{"formula": "Cr1 Se3 Th1", "sg": "No. 62", "xc": "r2SCAN", "mean local plus induced spin moment per Cr atom [Bohr magnetons]": 4}